DFT results

crystal	space group	system	theory	remark	result
MgZn<sub>3</sub>O<sub>4</sub>	No. 156	neutral Mg vacancy (V<sub>Mg</sub>), (0001)-oriented, in-plane biaxial strain of -2%, supercell size 32 atoms	DFT (PBEsol)	doubtful: the moment doesn't fit the electron count, so bands are partly filled on this k-mesh	total spin magnetic moment of the cell 1.697 μ_B; maximum site-projected spin moment 0.298 μ_B
CsTiBr<sub>3</sub>	No. 194	-	PET-OMat-S (machine-learned potential)	-	ΔH<sub>f</sub> -1.54 eV per atom
Mg<sub>4</sub>ZnO<sub>5</sub>	No. 12	-	DFT (PBEsol)	-	Hill shear modulus 112.2 GPa; Hill Young's modulus E<sub>H</sub> 274.7 GPa
ScInO<sub>3</sub>	No. 161	-	DFT (PBEsol)	-	lattice parameter a 5.396 Å; cell length c 14.40 Å; volumetric mass density 5.701 g/cc; nearest-neighbor distance averaged over all atoms 2.070 Å; mean separation ⟨d⟩ between scandium and its 6 closest neighbors 2.123 Å